Computed values

Calculations on Ga solute diffusion along the fcc-Al Σ7 (321)/[-111] symmetric tilt GB with RPBE (remark: the same calculation in r2SCAN missed its lab check; may depend on the cell's width) yield an activation energy for migration of the Ga interstitial or interstitialcy along [-111] of 0.69 eV and an activation energy for migration of the Ga interstitial or interstitialcy along [1-45] of 0.69 eV.